Computed values

crystal & system & functional & remark & shortest Zr-O bond distance [Å] & Zr-O bond length (max) [Å] & substrate–adsorbate bond distance d(Zr–N) [Å] \\
\hline
hydroxyl-covered monoclinic ZrO2(-111) with a bridging OH density of 4.5 × 10¹⁴ cm⁻² & surface Zr atom (bonded to 6 O, and to N of the adsorbate; 1.5 Å below the adsorbate-free surface's top heavy atom) beside intact adsorbed SiMe3(NMe2), adsorption density 0.75 nm⁻² & r²SCAN+rVV10 & a bond of the surface opens & 2.04 & 2.35 & 2.65 \\